{"formula": "ordered Cd0.5Hg0.5Se", "sg": "#156", "case": "ε_biax = -0.5% in the (0001) plane", "xc": "DFT-PBE", "total energy per atom referenced to zero strain [meV per atom]": 0.392, "direction-averaged in-plane stress σ_ip (positive for tension) [GPa]": -0.393}
{"formula": "ordered Ge0.1875Si0.8125", "sg": "#8", "case": "ε_biax = -1.6% in the (001) plane", "xc": "Tersoff (force field)", "total energy per atom referenced to zero strain [meV per atom]": 5.635, "direction-averaged in-plane stress σ_ip (positive for tension) [GPa]": -2.799}
{"formula": "ordered In0.5Ga0.5P", "sg": "#156", "case": "+4.5% biaxial strain parallel to (0001), zero out-of-plane strain", "xc": "PET-OMat-S+D3(BJ) (machine-learned potential)", "total energy per atom referenced to zero strain [meV per atom]": 44.32, "direction-averaged in-plane stress σ_ip (positive for tension) [GPa]": 6.223}
{"formula": "protoenstatite (MgSiO3)", "case": "ε_biax = -1.2% in the (001) plane", "xc": "rigid-ion Morse (force field)", "total energy per atom referenced to zero strain [meV per atom]": 2.071, "direction-averaged in-plane stress σ_ip (positive for tension) [GPa]": -2.545}